Simulation summary

We ran HSE on an Al–B defect pair (Al_{Si}–B_{C}) in 4H-silicon carbide [P6₃mc, #186] (4H polytype, charge -1, spin 1/2, on the hexagonal site of Si and the quasi-cubic site of C, about Cs symmetry, nucleus: Si with 3 C at 1.89 to 1.91 Å and 1 B at 1.91 Å, 1.91 Å from the atom with the most spin, mean of 2 alike) (remark: the isotropic part lacks core polarization) and found that its ²⁹Si isotropic hyperfine coupling constant is 19.2 MHz and its ²⁹Si anisotropic hyperfine parameter b (with A∥ = a + 2b) is -2.33 MHz.
When a Ga–Se defect pair (Ga_{Si}–Se_{Si}) in diamond cubic silicon [Fd3̄m, #227] (charge 0, spin 1/2, about C3v symmetry, nucleus: Si with 4 Si at 2.36 Å, 5.83 Å from the atom with the most spin, mean of 6 alike) is calculated with PBEsol on HSE06 geometries (remark: probably depends on the cell's size; the isotropic part lacks core polarization), the ²⁹Si isotropic hyperfine coupling constant is -19.7 MHz and the ²⁹Si anisotropic hyperfine parameter b (with A∥ = a + 2b) is -0.41 MHz.